DFT results

According to GGA-PBEsol, Hf2CrAg (P4/mmm) has a volume of 17.5 Å3/atom.
At the r²SCAN+rVV10 level, ordered Sr0.5Ca0.5NiAl3 (Amm2) shows a volume of 18.9 Å3/atom.
According to r²SCAN+D3(BJ), C12H16CdN2S8 (C2/m) has a volume of 13.6 Å3/atom.
According to r²SCAN+D3(BJ), In3Al3S2Te4 (Cm) has a volume of 31.1 Å3/atom.
At the LAK level, ordered Sn0.5Ge0.5Pb2 (P-3m1) (external pressure of 2 GPa) shows an electronic DOS in a window of about ±0.4 eV centered on the Fermi energy of 0.219 states/eV per atom.
At the r²SCAN+rVV10 level, intermetallic TiFe4Al8 (I4/mmm) (external pressure of 5 GPa) (remark: doubtful) shows a magnetization M of 0.43 μB per atom.
According to RPA@r²SCAN, hexagonal diamond (C) has a total-energy difference E − E_C2/m of -205.7 meV per atom.
At the LDA level, the titanium tantalum antimonide Ti5TaSb2 (P-4m2) (remark: doubtful: it includes the strain energy of another functional's geometry) shows a formation enthalpy of -0.38 eV atom⁻¹.
At the r²SCAN level, the zirconium boride Zr2B3 (Cmcm) (+2% strain applied along the [001] axis) shows an electronic DOS in a window of about ±0.2 eV centered on the Fermi energy of 0.355 states/eV per atom, a strain energy Es of 6.643 meV per atom and a stress along the uniaxial loading direction (positive for tension) of 8.996 GPa.
According to rev-vdW-DF2, the niobium vanadium iodide NbVI6 (P-31m) has a volume of 34.7 Å3/atom.
At the r²SCAN+D3(BJ) level, C14H10In2Cl4O4 (P-1) (on the lattice of C14H10Al2Cl4O4) (remark: without LO-TO splitting) shows a highest-frequency Γ mode without LO–TO splitting of 3215 cm-1.
At the MS2 level, the chromium vanadium tungsten nitride CrV2WN4 (P-6m2) (remark: doubtful: it includes the strain energy of another functional's geometry) shows a formation enthalpy of -0.79 eV atom⁻¹.
At the r²SCAN level, COS (R3m) (external pressure of 1 GPa) shows a computed direct band gap of 5.333 eV.
At the r²SCAN level, the magnesium indium tin arsenide MgIn2SnAs4 (Fmm2) shows a volume of 28.0 Å3/atom.
At the r²SCAN level, VNiSi (P63/mmc) shows a volume of 11.8 Å3/atom.
According to PBEsol+SOC, LuAgOSe (P4/nmm) has a computed band gap of 0.75 eV.
At the HSE level, AuCu2GaS4 (I-42m) (+2% biaxial strain in the (001) plane) shows a computed band gap of 0.00 eV.
According to MN12-L, intermetallic YPd2Al3 (P6/mmm) has an electronic DOS in a window of about ±0.2 eV centered on the Fermi energy of 0.416 states/eV per atom.
At the SevenNet-l3i5 (machine-learned potential) level, Y3Si2C2 (I4/mmm) (on the lattice of U3Si2C2) shows a min. optical phonon freq. at Γ (imag. as negative) of 71.35 cm-1.
At the HSE level, ordered Mo0.25W0.75Rh2 (Pm) shows a computed band gap of 0.00 eV.
At the GGA-PBEsol level, the zirconium tantalum germanide Zr5TaGe4 (P4/m) ((001) in-plane biaxial strain of -2%) (remark: doubtful: the k-mesh, or the interpolation on it, may be too coarse) shows an electronic DOS in a window of about ±0.2 eV centered on the Fermi energy of 0.651 states/eV per atom.
According to r²SCAN, the barium manganese antimonide BaMnSb2 (P4/nmm) has a formation enthalpy of -0.82 eV atom⁻¹.
At the GGA-PBEsol level, intermetallic CoRuCu10 (Cm) (Imm2-type ordering) shows an a-axis lattice constant of 4.956 Å, a cell parameter along the b axis of 8.384 Å, a lattice constant c of 6.746 Å, a crystallographic density Dx of 9.585 g/cc and an average nearest-neighbour interatomic distance of 2.478 Å.
According to MACE-MPA-0 (machine-learned potential), intermetallic MgTaRuCu (F-43m) has a min. optical phonon freq. at Γ (imag. as negative) of 126.9 cm-1.